DFT results

According to r2SCAN+rVV10, AgAsS2 (P-1, #2) has a density of 4.71 g cm⁻³, a ΔE vs. competing phases of 17 meV per atom and a cohesive energy per atom of 3.26 eV per atom. In the lab, AgAsS2 (smithite, C2/c) shows a density of 4.88 g/cm³ (directly measured on mineral).

At the HSE level, Ca2AlTaO6 (R-3, #148) shows a theoretical E_g of 5.8 eV.

According to a learned potential, on a structure that the potential relaxed and DFT didn't, TiCl2F2 (I41/a, #88) has a mean atomic volume of the structure optimised with a machine-learned potential and not with DFT of 21.12 Å3/atom, a MLIP formation energy (MLIP-relaxed structure, no DFT relaxation) of -2.585 eV per atom and a MLIP energy above competing phases (MLIP-relaxed structure, no DFT relaxation) of 15 meV per atom.

At the r²SCAN level, the tetragonal dimolybdenum boride (103) surface shows a surface energy per unit area of 3.2 J m⁻².